Computed values

Sr₃Ru₂O₉ [P1̄, triclinic] was studied in r2SCAN meta-GGA (remark: the magnetic order is undecided), where its max. atomic moment equals 0.86 Bohr magnetons and its magnetization equals 0.00 T.